formula, system, method, remark, per-cell infrared absorption intensity for light polarized normal to the surface [km/mol]
hydroxylated (101) face of α-cristobalite SiO2 with 4.9 OH nm⁻² present as single silanols, "band of the rock of CH3 bonded to N (mixed with the antisymmetric N-C stretch of CH3 bonded to N; the 3rd highest in wavenumber of 3 such; 6 modes per cell) at the reacting site after the step La-O-H* + Hf(NMe2)4 → La-O-Hf(NMe2)3* + HNMe2 (earlier: LaCp3 binds at O-H and loses Cp as CpH, then H2O replaces the grafted group's Cp with OH, releasing CpH (twice)), slab model with a cell area of 1.6 nm²", DFT (PBEsol), "not checked against measurements; another conformer than in r2SCAN+rVV10; other bonds also changed, which the equation doesn't show; the product may have lower forms", 96